At the DFT (r2SCAN) level, Y₂Cr₂C₃ (No. 12) shows a rms displacement along one axis at 298 K (Y) of 0.066 Å, a rms displacement along one axis at 298 K (Cr) of 0.061 Å and a rms displacement along one axis at 298 K (C) of 0.077 Å. According to DFT (r2SCAN), KHo(CO₃)₂ (No. 15) has an electron Frohlich coupling of 4.80, an electron polaron binding of 263 meV, an electron polaron mass of 4.7 m_e, a hole Frohlich coupling of 8.22 and a mean longitudinal polar phonon of 52 meV. At the r2SCAN + spin-orbit coupling level, electrons in SrLa2Ta2N6 (I4/mmm) (remark: The undoped crystal's own electrons and holes change the coefficient by 10 μV/K or more up to 10¹⁹ per cm³ at 600 K and up to 10²⁰ at 900 K, and the second set's often at heavier doping and lower temperature too. Those values hang on the gap, and on giving electrons and holes the same relaxation time. r2SCAN usually makes a gap too narrow. HSE06 gives these bands a gap of 0.85 eV) shows a Seebeck coefficient at 900 K (doping 1e+18 per cm³) of -126 μV/K, a Seebeck coefficient at 900 K (doping 1e+19 per cm³) of -181 μV/K, a Seebeck coefficient at 900 K (doping 1e+20 per cm³) of -246 μV/K and a Seebeck coefficient at 900 K (doping 1e+21 per cm³) of -88 μV/K. At the DFT (r2SCAN) level, HfAl₄C₄ (No. 164) shows a mean on site force constant (Hf) of 246 N/m, a mean on site force constant (Al) of 258 N/m and a mean on site force constant (C) of 273 N/m. According to DFT (r2SCAN), Pd₃Tl₂Se₂ (No. 166) has a states at Fermi level with spin-orbit coupling of 0.47 per eV per atom. According to DFT (r2SCAN), Ca₂GaRhO₅ (No. 36) (remark: without LO-TO splitting) has a top optical phonon of 697 cm⁻¹. According to DFT (r2SCAN), tetragonal tin monophosphide has a states at Fermi level with spin-orbit coupling of 0.24 per eV per atom. At the r2SCAN+U level, suzukiite (BaVSi₂O₇) (T/K = 300) shows a lattice thermal conductivity (a) of 7.8 W/(m K), a lattice thermal conductivity (b) of 3.5 W/(m K) and a lattice thermal conductivity (c) of 7.8 W/(m K).